{"compound": "gallium nitride", "system": "Ca(Ga)–Ca(Ga)", "method": "HSE06", "E_bind (Ca(Ga)′ + Ca(Ga)^× → (Ca(Ga)-Ca(Ga))′, positive means attraction) [eV]": 0.19, "E_bind (Ca(Ga)′ + Ca(Ga)′ → (Ca(Ga)-Ca(Ga))′′, positive means attraction) [eV]": -0.57}
{"compound": "4H-silicon carbide", "system": "B(C)–C(i)", "method": "r²SCAN", "remark": "B_C–C_i(+3) has rearranged away from the named sites", "E_bind (B(C)^• + C(i)^•• → (B(C)-C(i))^•••, positive means attraction) [eV]": 4.67}
{"compound": "baddeleyite-type hafnium oxide", "system": "Nb(Hf)–V(Hf)", "method": "HSE06", "remark": "Nb_Hf–v_Hf can rearrange into a lower defect; v_Hf(-4) may not be converged", "E_bind (Nb(Hf)^• + V(Hf)′′′′ → (Nb(Hf)-V(Hf))′′′, positive means attraction) [eV]": 1.41}
{"compound": "monoclinic ZrO2", "space_group": "P21/c", "system": "Ca on Zr's site next to Ti on Zr's site", "method": "HSE06", "E_bind (EF at midgap, positive means attraction) [eV]": 0.35, "E_bind (EF at the CBM, positive means attraction) [eV]": -0.35}